DFT results

When the complex formed by substitutional La on the Zr site and substitutional Y on the Zr site in monoclinic ZrO2 (P21/c, #14) (in its lowest form at each charge) is calculated with DD-r2SCAN (remark: the pair may not be bound; not checked against measurements), the relaxation volume of the defect with charge -2, electron chemical potential at the VBM is 21.8 Å³, the trace of the relaxation volume tensor for q = -2, EF at the CBM is 21.2 Å³, the strain derivative of the defect formation energy, dE_f/dε, for biaxial tension in the (001) plane, q = -2, EF at the VBM is -413 meV/% and the formation energy change per unit tensile strain under [100] uniaxial stress, q = -2, EF at the valence band maximum is -183 meV/%.

When the complex formed by substitutional N on the O site and substitutional Si on the Al site in θ-Al2O3 (in its lowest form at each charge) is calculated with r2SCAN meta-GGA (remark: the pair may not be bound; not checked against measurements), the relaxation volume of the defect with charge +2, electron chemical potential at the VBM is 2.5 Å³, the trace of the relaxation volume tensor for q = +2, EF at the CBM is 16.9 Å³, the strain derivative of the defect formation energy, dE_f/dε, for biaxial tension in the (001) plane, q = +2, EF at the VBM is -217 meV/% and the formation energy change per unit tensile strain under [100] uniaxial stress, q = +2, EF at the valence band maximum is -128 meV/%.

When Ar_i diffusion in Ta2N (P-31m, #162) (at the highest saddle for diffusion in three dimensions, Ar next to 4 Ta and 3 N) is calculated with r2SCAN meta-GGA (remark: rough, from a coarse k-mesh), the Ω_rel is 22.0 Å³.

We ran DD-r2SCAN on a Te vacancy defect in zinc-blende ZnTe (in its lowest form at each charge) (remark: not checked against measurements) and found that its relaxation volume ΔV_rel of the 0 charge state is -13.9 Å³, its min. slope of formation energy vs. (001) biaxial tensile strain across orientational variants of the defect, charge 0 is 19 meV/%, its maximum dE_f/dε over defect orientations for biaxial tensile strain in the (001) plane, charge state 0 is 82 meV/%, its rate of change of the formation energy with uniaxial-stress tensile strain along [110], q = 0, lowest value over orientations is 3 meV/% and its highest slope of formation energy vs. tensile strain among defect orientations, uniaxial stress along [110], charge 0 is 79 meV/%.

When the complex formed by substitutional Hf on the La site and an O interstitial in A-type La2O3 (in its lowest form at each charge) is calculated with DD-r2SCAN (remark: not checked against measurements), the relaxation volume of the defect with charge +1, electron chemical potential at the VBM is 2.7 Å³, the trace of the relaxation volume tensor for q = +1, EF at the CBM is 3.2 Å³, the strain derivative of the defect formation energy, dE_f/dε, for biaxial tension in the (001) plane, q = +1, EF at the VBM is 73 meV/%, the dE_f/dε for uniaxial stress ∥ [100] (ε > 0 in tension, q = +1, EF = E_VBM, min. over orientations) is -30 meV/% and the max. dE_f/dε over orientations (uniaxial stress ∥ [100], tensile ε > 0, q = +1, EF = E_VBM) is 76 meV/%.

We ran DD-r2SCAN on the complex formed by substitutional Li on the Ga site and substitutional S on the N site in alpha-GaN (in its lowest form at each charge) (remark: not checked against measurements) and found that its relaxation volume of the defect with charge +1, electron chemical potential at the VBM is 12.6 Å³, its trace of the relaxation volume tensor for q = +1, EF at the CBM is 18.7 Å³, its strain derivative of the defect formation energy, dE_f/dε, for biaxial tension in the (001) plane, q = +1, EF at the VBM is -336 meV/%, its dE_f/dε for uniaxial stress ∥ [100] (ε > 0 in tension, q = +1, EF = E_VBM, min. over orientations) is -117 meV/% and its max. dE_f/dε over orientations (uniaxial stress ∥ [100], tensile ε > 0, q = +1, EF = E_VBM) is -106 meV/%.

When a divacancy (V2) in diamond-cubic Ge (in its lowest form at each charge) is calculated with DD-r2SCAN (remark: the spin is unsure), the relaxation volume ΔV_rel of the 0 charge state is -26.0 Å³, the slope of the defect formation energy versus biaxial strain in the (001) plane (tensile positive) for charge state 0 is 156 meV/%, the rate of change of the formation energy with uniaxial-stress tensile strain along [110], q = 0, lowest value over orientations is 22 meV/% and the highest slope of formation energy vs. tensile strain among defect orientations, uniaxial stress along [110], charge 0 is 131 meV/%.

When the complex formed by substitutional Cl on the Te site and a Cd vacancy defect in zinc-blende CdTe (in its lowest form at each charge) is calculated with HSE06 hybrid DFT (remark: not checked against measurements), the relaxation volume of the defect with charge +1, electron chemical potential at the VBM is -2.8 Å³, the trace of the relaxation volume tensor for q = +1, EF at the CBM is 10.9 Å³, the min. slope of formation energy vs. (001) biaxial tensile strain across orientational variants of the defect, q = +1, EF = VBM is -19 meV/%, the maximum dE_f/dε over defect orientations for biaxial tensile strain in the (001) plane, q = +1, EF at the VBM is 54 meV/%, the dE_f/dε for uniaxial stress ∥ [110] (ε > 0 in tension, q = +1, EF = E_VBM, min. over orientations) is -15 meV/% and the max. dE_f/dε over orientations (uniaxial stress ∥ [110], tensile ε > 0, q = +1, EF = E_VBM) is 50 meV/%.

We ran DD-r2SCAN on the complex formed by substitutional Sc on the Mg site and an O vacancy defect in MgO (Fm-3m, #225) (in its lowest form at each charge) (remark: not checked against measurements) and found that its relaxation volume ΔV_rel of the 0 charge state is 7.7 Å³.

We ran r2SCAN meta-GGA on the complex formed by an O interstitial defect and a Si vacancy defect in CaSi2 (R-3m, #166) (vacancy on the 6c Si site whose nearest neighbor is Si at 2.38 Å) and found that its defect relaxation volume (192-site supercell) is -3.4 Å³, its distance from the point-defect atom to the closest silicon atom is 1.70 Å, its separation between the O defect and the vacancy center is 2.81 Å and its Bader charge on the O point-defect atom is -1.63 e.

When the complex formed by substitutional Cd on the Ga site and substitutional Zn on the Ga site in zinc-blende GaP (in its lowest form at each charge) is calculated with HSE06 hybrid DFT (remark: not checked against measurements), the relaxation volume of the defect with charge -1, electron chemical potential at the VBM is 8.7 Å³, the trace of the relaxation volume tensor for q = -1, EF at the CBM is 11.9 Å³, the min. slope of formation energy vs. (001) biaxial tensile strain across orientational variants of the defect, q = -1, EF = VBM is -72 meV/%, the maximum dE_f/dε over defect orientations for biaxial tensile strain in the (001) plane, q = -1, EF at the VBM is -19 meV/%, the dE_f/dε for uniaxial stress ∥ [110] (ε > 0 in tension, q = -1, EF = E_VBM, min. over orientations) is -46 meV/% and the max. dE_f/dε over orientations (uniaxial stress ∥ [110], tensile ε > 0, q = -1, EF = E_VBM) is 27 meV/%.

We ran r2SCAN meta-GGA on O at a vacancy trap on the Hf sublattice of HfB2 (P6/mmm, #191) (O next to 1 B) (remark: rough, from a coarse k-mesh) and found that its Ω_rel is 2.3 Å³.

We ran HSE06 hybrid DFT on As on B's site next to As on B's site in cubic BAs (F-43m) (in its lowest form at each charge) (remark: the spin is unsure; the pair may not be bound; not checked against measurements) and found that its relaxation volume of the defect with charge +2, electron chemical potential at the VBM is 34.8 Å³, its trace of the relaxation volume tensor for q = +2, EF at the CBM is 32.7 Å³, its min. slope of formation energy vs. (001) biaxial tensile strain across orientational variants of the defect, q = +2, EF = VBM is -515 meV/%, its maximum dE_f/dε over defect orientations for biaxial tensile strain in the (001) plane, q = +2, EF at the VBM is -417 meV/%, its dE_f/dε for uniaxial stress ∥ [110] (ε > 0 in tension, q = +2, EF = E_VBM, min. over orientations) is -273 meV/% and its max. dE_f/dε over orientations (uniaxial stress ∥ [110], tensile ε > 0, q = +2, EF = E_VBM) is -195 meV/%.

When Ag on Zn's site next to a vacancy of S in zinc-blende ZnS (F-43m) (in its lowest form at each charge) is calculated with r2SCAN meta-GGA (remark: not checked against measurements), the relaxation volume of the defect with charge -1, electron chemical potential at the VBM is -24.1 Å³, the trace of the relaxation volume tensor for q = -1, EF at the CBM is -33.4 Å³, the strain derivative of the defect formation energy, dE_f/dε, for biaxial tension in the (001) plane, q = -1, EF at the VBM is 95 meV/%, the dE_f/dε for uniaxial stress ∥ [110] (ε > 0 in tension, q = -1, EF = E_VBM, min. over orientations) is 40 meV/% and the max. dE_f/dε over orientations (uniaxial stress ∥ [110], tensile ε > 0, q = -1, EF = E_VBM) is 57 meV/%.

We ran r2SCAN meta-GGA on the complex formed by substitutional S on the As site and substitutional Sn on the Ga site in zinc-blende GaAs (in its lowest form at each charge) and found that its relaxation volume ΔV_rel of the 0 charge state is 12.0 Å³, its slope of the defect formation energy versus biaxial strain in the (001) plane (tensile positive) for charge state 0 is -62 meV/%, its rate of change of the formation energy with uniaxial-stress tensile strain along [110], q = 0, lowest value over orientations is -71 meV/% and its highest slope of formation energy vs. tensile strain among defect orientations, uniaxial stress along [110], charge 0 is 10 meV/%.

We ran r2SCAN meta-GGA on substitutional Nb on the In site in ZB InP (in its lowest form at each charge) and found that its relaxation volume of the defect with charge +2, electron chemical potential at the VBM is 0.9 Å³, its trace of the relaxation volume tensor for q = +2, EF at the CBM is 28.3 Å³, its strain derivative of the defect formation energy, dE_f/dε, for biaxial tension in the (001) plane, q = +2, EF at the VBM is -4 meV/% and its formation energy change per unit tensile strain under [110] uniaxial stress, q = +2, EF at the valence band maximum is -2 meV/%.

When a B interstitial defect in WN (Pm-3m, #221) (most stable site, B next to 6 W) is calculated with r2SCAN meta-GGA (remark: rough, from a coarse k-mesh), the Ω_rel is 5.3 Å³.

When substitutional S on the Sb site in GaSb-I (in its lowest form at each charge) is calculated with r2SCAN meta-GGA (remark: not checked against measurements), the relaxation volume of the defect with charge +1, electron chemical potential at the VBM is -11.7 Å³, the trace of the relaxation volume tensor for q = +1, EF at the CBM is 10.9 Å³, the strain derivative of the defect formation energy, dE_f/dε, for biaxial tension in the (001) plane, q = +1, EF at the VBM is 45 meV/% and the formation energy change per unit tensile strain under [110] uniaxial stress, q = +1, EF at the valence band maximum is 22 meV/%.

We ran HSEsol on the complex formed by substitutional Sc on the Si site and substitutional vanadium on the Si site in 4H-SiC (P63mc, #186) (in its lowest form at each charge) (remark: not checked against measurements) and found that its relaxation volume ΔV_rel of the 0 charge state is 10.8 Å³, its slope of the defect formation energy versus biaxial strain in the (001) plane (tensile positive) for charge state 0 is -364 meV/%, its rate of change of the formation energy with uniaxial-stress tensile strain along [100], q = 0, lowest value over orientations is -149 meV/% and its highest slope of formation energy vs. tensile strain among defect orientations, uniaxial stress along [100], charge 0 is -131 meV/%.

We ran DD-r2SCAN on the complex formed by a substitutional In dopant and a Fe interstitial defect in diamond cubic Si (in its lowest form at each charge) and found that its relaxation volume ΔV_rel of the 0 charge state is 15.4 Å³, its min. slope of formation energy vs. (001) biaxial tensile strain across orientational variants of the defect, charge 0 is -130 meV/%, its maximum dE_f/dε over defect orientations for biaxial tensile strain in the (001) plane, charge state 0 is -100 meV/%, its rate of change of the formation energy with uniaxial-stress tensile strain along [110], q = 0, lowest value over orientations is -61 meV/% and its highest slope of formation energy vs. tensile strain among defect orientations, uniaxial stress along [110], charge 0 is -33 meV/%.

When N on O's site next to Zr on In's site in bixbyite In2O3 (Ia-3) (in its lowest form at each charge) is calculated with r2SCAN meta-GGA (remark: the pair may not be bound; not checked against measurements), the relaxation volume of the defect with charge +2, electron chemical potential at the VBM is 4.7 Å³, the trace of the relaxation volume tensor for q = +2, EF at the CBM is 15.5 Å³, the min. slope of formation energy vs. (001) biaxial tensile strain across orientational variants of the defect, q = +2, EF = VBM is -110 meV/%, the maximum dE_f/dε over defect orientations for biaxial tensile strain in the (001) plane, q = +2, EF at the VBM is 31 meV/%, the dE_f/dε for uniaxial stress ∥ [110] (ε > 0 in tension, q = +2, EF = E_VBM, min. over orientations) is -47 meV/% and the max. dE_f/dε over orientations (uniaxial stress ∥ [110], tensile ε > 0, q = +2, EF = E_VBM) is 33 meV/%.

When substitutional Au on the Sn site in rutile SnO2 (P42/mnm, #136) (in its lowest form at each charge) is calculated with HSE06 hybrid DFT (remark: not checked against measurements), the relaxation volume ΔV_rel of the 0 charge state is -0.5 Å³.

We ran HSE06 hybrid DFT on Nb on Hf's site next to Sr on Hf's site in monoclinic HfO2 (P21/c) (in its lowest form at each charge) (remark: not checked against measurements) and found that its relaxation volume of the defect with charge -2, electron chemical potential at the VBM is 11.8 Å³ and its trace of the relaxation volume tensor for q = -2, EF at the CBM is 11.6 Å³.

When C on B's site next to C on N's site in BN (F-43m) (in its lowest form at each charge) is calculated with HSE06 hybrid DFT (remark: not checked against measurements), the relaxation volume ΔV_rel of the 0 charge state is 0.2 Å³, the slope of the defect formation energy versus biaxial strain in the (001) plane (tensile positive) for charge state 0 is -7 meV/%, the rate of change of the formation energy with uniaxial-stress tensile strain along [110], q = 0, lowest value over orientations is -5 meV/% and the highest slope of formation energy vs. tensile strain among defect orientations, uniaxial stress along [110], charge 0 is -3 meV/%.

When He trapped at a vacancy in W (Pm-3n) (the lowest of the inequivalent W sites, He next to 14 W) is calculated with r2SCAN meta-GGA (remark: rough, from a coarse k-mesh), the Ω_rel is -3.9 Å³.

We ran r2SCAN meta-GGA on the complex formed by substitutional Te on the As site and a Ga vacancy defect in CuAu-I ordered In0.5Ga0.5As (P-4m2, #115) (an ordered alloy, in its lowest form at each charge) (remark: not checked against measurements) and found that its relaxation volume of the defect with charge -2, electron chemical potential at the VBM is -3.8 Å³, its trace of the relaxation volume tensor for q = -2, EF at the CBM is -34.6 Å³, its strain derivative of the defect formation energy, dE_f/dε, for biaxial tension in the (001) plane, q = -2, EF at the VBM is 55 meV/%, its lower limit over orientations of the formation energy vs. tensile strain slope, [100] uniaxial stress in the tetragonal setting, charge -2, Fermi energy at the valence band edge is 26 meV/% and its upper limit over orientations of the formation energy vs. tensile strain slope, [100] uniaxial stress in the tetragonal setting, charge -2, Fermi energy at the valence band edge is 28 meV/%.

When the complex formed by substitutional Y on the Al site and a N interstitial in wurtzite AlN (in its lowest form at each charge) is calculated with r2SCAN meta-GGA (remark: not checked against measurements), the relaxation volume of the defect with charge -1, electron chemical potential at the VBM is 22.5 Å³, the trace of the relaxation volume tensor for q = -1, EF at the CBM is 15.7 Å³, the strain derivative of the defect formation energy, dE_f/dε, for biaxial tension in the (001) plane, q = -1, EF at the VBM is -735 meV/%, the dE_f/dε for uniaxial stress ∥ [100] (ε > 0 in tension, q = -1, EF = E_VBM, min. over orientations) is -263 meV/% and the max. dE_f/dε over orientations (uniaxial stress ∥ [100], tensile ε > 0, q = -1, EF = E_VBM) is -261 meV/%.

When interstitial Br in TiSi2 (Cmcm) (most stable site, Br takes a site of Si and pushes that atom out, Br next to 6 Ti and 7 Si, host Si displaced off the lattice sites) is calculated with r2SCAN meta-GGA (remark: rough, from a coarse k-mesh), the Ω_rel is 29.7 Å³.

We ran r2SCAN meta-GGA on N at a vacancy trap on the Mo sublattice of Mo2C (Pbcn, #60) (N next to 5 Mo, host C displaced off the lattice sites) (remark: rough, from a coarse k-mesh) and found that its Ω_rel is 0.0 Å³.

When the complex formed by substitutional B on the Be site and a H interstitial defect in wurtzite BeO (P63mc, #186) (in its lowest form at each charge) is calculated with HSE06 hybrid DFT (remark: not checked against measurements), the relaxation volume ΔV_rel of the 0 charge state is 4.2 Å³, the slope of the defect formation energy versus biaxial strain in the (001) plane (tensile positive) for charge state 0 is -108 meV/%, the rate of change of the formation energy with uniaxial-stress tensile strain along [100], q = 0, lowest value over orientations is -64 meV/% and the highest slope of formation energy vs. tensile strain among defect orientations, uniaxial stress along [100], charge 0 is 6 meV/%.

We ran DD-r2SCAN on the complex formed by substitutional Ga on the Si site and substitutional N on the O site in α-quartz SiO2 (in its lowest form at each charge) (remark: not checked against measurements) and found that its relaxation volume of the defect with charge -1, electron chemical potential at the VBM is 12.9 Å³ and its trace of the relaxation volume tensor for q = -1, EF at the CBM is -7.8 Å³.

When the complex formed by substitutional Mg on the Sc site and substitutional N on the O site in cubic Sc2O3 (Ia-3, #206) (in its lowest form at each charge) is calculated with r2SCAN meta-GGA (remark: not checked against measurements), the relaxation volume of the defect with charge +2, electron chemical potential at the VBM is 5.1 Å³ and the trace of the relaxation volume tensor for q = +2, EF at the CBM is 7.8 Å³.